DFT results

| Crystal | Space group | Theory | Real part ε1 of the complex permittivity for 633 nm light | ε″(633 nm) |
|---|---|---|---|---|
| ScHfFeIr | F-43m, No. 216 | r²SCAN | 8.5 | 17 |
| BaMg2Al | Cmcm, No. 63 | r²SCAN | -5.7 | 23 |
| Cu3Te4 | C2/m | r²SCAN+rVV10 | -6.3 | 12 |
| Ba2Pt3AgBi4 | P-4m2, No. 115 | r²SCAN+rVV10 | 0.46 | 10 |